Computed values

Formula	Symmetry	Method	Mass density [g/cm³]	Mean NN distance [Å]	Lattice parameter a [Å]	Cell parameter along the c axis [Å]	Average La-site bond length (16 nearest neighbors) [Å]
tetragonal LaRuRhP2	I-4m2	r²SCAN	7.512	2.510	3.949	11.48	3.359